formula  space group  case  method  remark  result
Mg₈Ru₅Os₃B₃₂  Pm  -  Meep, on r²SCAN  -  wire-grid extinction ratio (ER) at λ = 248 nm 38.8 dB; transmittance of the wire-grid polariser at a wavelength of 248 nm 42 %
Ta₂NbN₅  Cmcm  gap: G0W0, wavelength: 248, period: 100, width: 30, height: 150  Meep, on r²SCAN with the gap of G0W0@r²SCAN  -  wire-grid extinction ratio (ER) at λ = 248 nm 43.1 dB; transmittance of the wire-grid polariser at a wavelength of 248 nm 41 %
NaLa2BiTeSe  P-3m1  -  Meep, on r²SCAN with the gap of HSE06  -  wire-grid extinction ratio (ER) at λ = 248 nm 42.6 dB; transmittance of the wire-grid polariser at a wavelength of 248 nm 42 %
Ba₂OsH₆  Fm-3m  -  Meep, on r²SCAN with the gap of HSE06  -  wire-grid extinction ratio (ER) at λ = 248 nm 8.2 dB; transmittance of the wire-grid polariser at a wavelength of 248 nm 75 %
CuVO₃  R3c  -  Meep, on r²SCAN+U with the gap of HSE06  -  wire-grid extinction ratio (ER) at λ = 248 nm 33.9 dB; transmittance of the wire-grid polariser at a wavelength of 248 nm 43 %
CdTiN2  Pna21  gap: HSE06, wavelength: 248, period: 100, width: 30, height: 150  an index that was given by hand  a lower bound, with an index that was given by hand  wire-grid extinction ratio (ER) at λ = 248 nm 66.1 dB
La₃NiIr₂P₃  I4₁md  gap: HSE06, wavelength: 248, period: 100, width: 30, height: 150  Meep, on r²SCAN  -  wire-grid extinction ratio (ER) at λ = 248 nm 35.7 dB; transmittance of the wire-grid polariser at a wavelength of 248 nm 43 %
V₂Mo₂O₁₁  C2/m  -  Meep, on r²SCAN+U with the gap of HSE06  -  wire-grid extinction ratio (ER) at λ = 248 nm 47.4 dB; transmittance of the wire-grid polariser at a wavelength of 248 nm 41 %